First-principles data

* unmodified aluminum (111), ordered monolayer of the sulfonic acid C12H26O3S (R-SO3H → RSO3* + ½ H2, R = dodecyl), coverage 4.84 molecules nm⁻², 1 per surface cell: optB88-vdW on rev-vdW-DF2 geometries (remark: not checked against measurements; noisy by about 0.05 eV) substrate work function before coating 4.26 eV